NiAs2O6 in P-31m, (2-1-12) surface
functional: DFT-r2SCAN
surface energy σ: 1.18 J m-2

orthorhombic Ba2In2Se5(100) surface in Pbca, orthorhombic
functional: r2SCAN+rVV10
surface energy σ: 0.50 J m-2

cubic TiV2O4 in Fd-3m, cubic, start: r²SCAN
functional: G0W0 from r2SCAN
r2SCAN+G0W0 band gap: 1.38 eV
smallest same-spin direct gap from G0W0 on top of r²SCAN: 1.44 eV
spin splitting of the conduction band edge (r2SCAN+G0W0): 0.00 eV
VBM spin splitting from G0W0 with an r2SCAN starting point: 0.00 eV

monoclinic NaSrBP2O8(010) surface in Cc, monoclinic
functional: DFT-r2SCAN
surface energy σ: 0.50 J m-2

hexagonal MnBe2 in P6_3/mmc, hexagonal
functional: DFT-r2SCAN
chroma C*: 2
lightness L*: 77
CIELAB red–green component: 1
CIE b*: 2
minimum plasma frequency over polarization directions: 1.50 eV
ratio of the second-largest to the largest principal plasma energy: 0.73

orthorhombic HfFe6Ga6 in Immm, orthorhombic
functional: DFT-r2SCAN
average volume per atom: 13.8 Å3/atom

monoclinic V3Si2O8 in Pc, monoclinic
functional: r2SCAN+U
mean free path at which the normalized cumulative κph reaches 0.5 at room temperature in r²SCAN+U BTE calculations: 87.2 nm
four-phonon contribution to the total scattering rate of heat-carrying phonons at room temperature (BTE, r2SCAN+U): 1.5 %
relative increase in r²SCAN+U κph at room temperature with isotope scattering switched off: 0.1 %

9R perovskite BaSiO3
functional: DFT-r2SCAN
average volume per atom: 11.8 Å3/atom

tetragonal Ti4Cd3(114) surface in I4/mmm, tetragonal
functional: DFT-PBEsol
surface energy σ: 1.75 J m-2

cubic BaB6 in Pm-3m, cubic
functional: r2SCAN+rVV10
net spin moment: 0.00 μ_B/atom

Sr2Ca2As2O in I4/mmm
functional: DFT-r2SCAN
modulus of rigidity: 43 GPa
modulus of elasticity: 103 GPa

MgPd8 in I4/mmm
functional: DFT-r2SCAN
formation energy per atom: -0.23 eV atom⁻¹